{"compound": "a-InGaZnO4 at a low density of 5.24 g/cm³", "system": "O atom (bonded to 2 Ga and 1 Zn; 3.87 Å from the defect) at an O vacancy holding one H (charge -1; as H on metal; the missing O was bonded to 2 In and 1 Zn; nearest metals In at 1.6 Å, In at 1.8 Å, Zn at 2.2 Å, Zn at 2.6 Å and In at 3.4 Å)", "method": "r²SCAN", "remark": "such values missed their lab check; a learned potential made the glass; metals trap two of the electrons, and in HSE06 such forms are almost never as stable as charge +1; the sign means little, as η is near 1", "¹⁷O quadrupolar coupling constant C_Q [MHz]": -3.90, "quadrupolar asymmetry parameter η_Q": 0.95}